At the ωB97M-V/SMD//B3LYP-D4 level, the intermediate in the aqueous cleavage of the Ti-N bond of TiF3-NHTi(OH)3 (a cluster model of the oxidised surface of a nitride of Ti) by HF2⁻ (3 further explicit waters, etchant at 1 mol/L, a path on which the metal first binds the new group; at this point: with the bond whole and a new group other than water on the metal) shows a Wiberg bond order between the central Ti and the leaving N of 0.48, a central Ti atomic charge (IAO) of 1.63 e, an IAO charge on the leaving N of -0.96 e and a Wiberg bond index of the newly formed Ti–O bond of 0.43.